Computed values

Within HSE06, CsCuO14Ta4Y2 (space group P21/c) is found to have a theoretical minimum vertical gap between the valence and conduction bands of 2.64 eV, a theoretical E_gap with SO coupling of 2.60 eV, a density of 6.65 g/cm³ and a formation energy with respect to competing phases of 54 meV atom⁻¹.

Within HSE06, EuO4U (space group Cmmm) is found to have a theoretical minimum vertical gap between the valence and conduction bands of 1.45 eV.

MnO14Rb3Rh2Sn4 (space group P-1) was studied in HSE06, where its theoretical minimum vertical gap between the valence and conduction bands equals 3.23 eV.

Mg3SSe2 (space group Cc) was studied in HSEsol, where its theoretical minimum vertical gap between the valence and conduction bands equals 3.74 eV, its theoretical E_gap with SO coupling equals 3.65 eV, its density equals 2.95 g/cm³ and its formation energy with respect to competing phases equals 45 meV atom⁻¹.